Simulation summary

cubic PtRuAs (space group Fm-3m), (3 1 1) surface
functional: r²SCAN+rVV10
WF: 4.9 eV

monoclinic Mg3As2O8 (space group P2_1/c)
functional: r2SCAN
bulk modulus B: 72 GPa

tetragonal Pr2VO8As (space group I-4m2)
functional: G0W0 from r²SCAN
remark: 4f levels left out
calculated electronic energy gap Eg in the G0W0 approximation: 6.03 eV

Ca8Ga12O25(O2) (space group Amm2), (131) surface
functional: r2SCAN
surface energy γ: 1.1 J/m^2

Be4Se3S (space group P63mc), (21-30) surface
functional: r2SCAN
surface energy γ: 0.5 J/m^2

monoclinic TaMn2Se6 (space group C2/m)
functional: r²SCAN+rVV10
volume per atom: 22 Å³/atom

α-MoO3 (space group Pnma)
functional: r²SCAN+rVV10
surface energy weighted by Wulff facet area fractions: 0.50 J/m^2
Wulff area fraction of the main facet family: 40 %
equilibrium morphology flatness: 1.15
elongation of the equilibrium crystal habit: 1.13
sphericity of the equilibrium crystal shape: 0.90
energy of formation of a 5 nm nanocrystal: -1.996 eV atom⁻¹

monoclinic V8Ag7O24 (space group P2)
functional: r2SCAN
remark: the magnetic order is undecided
largest atom-resolved magnetic moment: 0.22 μ_B
saturation magnetic polarisation Js: 0.02 T
modulus of the electron spin polarization P(EF): 81 %
energy gain of the FM state over the most stable alternative spin configuration: 1 meV per magnetic atom

tetragonal Al2ZnRu3Ti6 (space group I4/mmm)
functional: r2SCAN
net spin moment: 0.0 Bohr magnetons per atom

hexagonal Al3OsHf2 (space group P6_3/mmc)
functional: r2SCAN
shear modulus μ: 106 GPa
tensile modulus: 262 GPa

orthorhombic LaBaSiO3N (space group Pnma), (1 0 1) surface
functional: r2SCAN
remark: on (101), with the saddle 0.08 eV below the gas
dissociative adsorption barrier of gas-phase H2 (r2SCAN): 0 eV

Ca16La7BeSb8O48 (space group P1)
functional: r²SCANh
theoretical density: 5.05 g/cm³
decomposition energy (negative if stable): 86 meV per atom